Simulation summary

| crystal | space group | functional | result |
|---|---|---|---|
| GaPd<sub>4</sub>Y<sub>5</sub> | P4/mmm, #123 | r²SCAN | mean Bader charge on yttrium atoms 1.62 e; mean Bader charge on palladium atoms -1.66 e; mean Bader charge on gallium atoms -1.48 e |
| CoIr<sub>2</sub> | Pnma, #62 | r²SCAN | mean Bader charge on cobalt atoms 0.51 e; mean Bader charge on iridium atoms -0.26 e |
| Cu<sub>4</sub>GeP<sub>8</sub> | I4<sub>1</sub>/a, #88 | r²SCAN | mean Bader charge on copper atoms 0.30 e; mean Bader charge on germanium atoms 0.75 e; mean Bader charge on phosphorus atoms -0.25 e |
| AlRu<sub>3</sub>Ti<sub>4</sub> | Pmmm, #47 | r²SCAN | mean Bader charge on titanium atoms 1.33 e; mean Bader charge on ruthenium atoms -1.67 e; mean Bader charge on aluminum atoms -0.33 e |
| NaMnGe2O6 | C2/c | r²SCAN+U | mean Bader charge on sodium atoms 0.89 e; mean Bader charge on manganese atoms 1.90 e; mean Bader charge on germanium atoms 2.50 e; mean Bader charge on oxygen atoms -1.30 e |
| PSi<sub>3</sub>Zr<sub>5</sub> | P6<sub>3</sub>/mcm, #193 | r²SCAN | mean Bader charge on zirconium atoms 1.34 e; mean Bader charge on silicon atoms -1.73 e; mean Bader charge on phosphorus atoms -1.48 e |
| LaFe5P3 | Cmcm | r²SCAN | mean Bader charge on lanthanum atoms 1.55 e; mean Bader charge on iron atoms 0.38 e; mean Bader charge on phosphorus atoms -1.15 e |
| CaPtIn4 | Cmcm | r²SCAN | mean Bader charge on calcium atoms 1.39 e; mean Bader charge on platinum atoms -1.52 e; mean Bader charge on indium atoms 0.03 e |
| C<sub>2</sub>S<sub>2</sub>YZr<sub>3</sub> | P3m1, #156 | r²SCAN | mean Bader charge on yttrium atoms 1.71 e; mean Bader charge on zirconium atoms 1.86 e; mean Bader charge on carbon atoms -2.22 e; mean Bader charge on sulfur atoms -1.42 e |
| Hf<sub>2</sub>In<sub>3</sub>Mg | Cmmm, #65 | r²SCAN | mean Bader charge on magnesium atoms 1.48 e; mean Bader charge on hafnium atoms 0.82 e; mean Bader charge on indium atoms -1.04 e |
| CaGa<sub>9</sub>Mn<sub>2</sub> | P6/mmm, #191 | r²SCAN | mean Bader charge on calcium atoms 1.42 e; mean Bader charge on manganese atoms -0.01 e; mean Bader charge on gallium atoms -0.16 e |
| SSeSi<sub>2</sub>Zr<sub>2</sub> | P4mm, #99 | r²SCAN | mean Bader charge on zirconium atoms 1.76 e; mean Bader charge on silicon atoms -0.61 e; mean Bader charge on selenium atoms -1.08 e; mean Bader charge on sulfur atoms -1.20 e |
| Ca<sub>2</sub>IP | R-3m, #166 | r²SCAN+rVV10 | mean Bader charge on calcium atoms 1.45 e; mean Bader charge on phosphorus atoms -2.05 e; mean Bader charge on iodine atoms -0.85 e |
| La11Ni4In9 | Cmmm | r²SCAN | mean Bader charge on lanthanum atoms 1.21 e; mean Bader charge on nickel atoms -1.11 e; mean Bader charge on indium atoms -0.98 e |
| In<sub>3</sub>Sc<sub>4</sub>Si | Pmm2, #25 | r²SCAN | mean Bader charge on scandium atoms 1.47 e; mean Bader charge on indium atoms -1.39 e; mean Bader charge on silicon atoms -1.71 e |
| Bi3SbS6 | P21/m | r²SCAN+rVV10 | mean Bader charge on bismuth atoms 1.36 e; mean Bader charge on antimony atoms 1.29 e; mean Bader charge on sulfur atoms -0.89 e |
| Ag<sub>9</sub>Al<sub>2</sub>Ba<sub>3</sub> | Immm, #71 | r²SCAN | mean Bader charge on barium atoms 1.26 e; mean Bader charge on silver atoms -0.58 e; mean Bader charge on aluminum atoms 0.72 e |
| S<sub>3</sub>SrTe | Pna2<sub>1</sub>, #33 | r²SCAN+rVV10 | mean Bader charge on strontium atoms 1.58 e; mean Bader charge on tellurium atoms 1.25 e; mean Bader charge on sulfur atoms -0.94 e |
| CH<sub>5</sub>NaO<sub>6</sub>P<sub>2</sub> | P2<sub>1</sub>/c, #14 | r²SCAN+rVV10 | mean Bader charge on sodium atoms 0.90 e; mean Bader charge on hydrogen atoms 0.44 e; mean Bader charge on carbon atoms -1.37 e; mean Bader charge on phosphorus atoms 3.68 e; mean Bader charge on oxygen atoms -1.52 e |
| trigonal Ge<sub>4</sub>Sb<sub>2</sub>Te<sub>7</sub> | - | r²SCAN+rVV10 | mean Bader charge on germanium atoms 0.43 e; mean Bader charge on antimony atoms 0.59 e; mean Bader charge on tellurium atoms -0.41 e |
| La<sub>2</sub>Rh<sub>3</sub>Ru | P6<sub>3</sub>/mmc, #194 | r²SCAN | mean Bader charge on lanthanum atoms 1.33 e; mean Bader charge on ruthenium atoms -0.46 e; mean Bader charge on rhodium atoms -0.73 e |
| CFe<sub>2</sub>InMn | C2/m, #12 | r²SCAN | mean Bader charge on manganese atoms 0.69 e; mean Bader charge on iron atoms 0.46 e; mean Bader charge on indium atoms -0.06 e; mean Bader charge on carbon atoms -1.56 e |
| As<sub>4</sub>Ir<sub>3</sub>RhSr<sub>2</sub> | P-4m2, #115 | r²SCAN | mean Bader charge on strontium atoms 1.40 e; mean Bader charge on rhodium atoms -0.27 e; mean Bader charge on iridium atoms -0.72 e; mean Bader charge on arsenic atoms -0.10 e |
| Pt<sub>3</sub>Se<sub>8</sub>Ta<sub>2</sub> | Pbam, #55 | r²SCAN | mean Bader charge on platinum atoms -0.08 e; mean Bader charge on tantalum atoms 1.86 e; mean Bader charge on selenium atoms -0.43 e |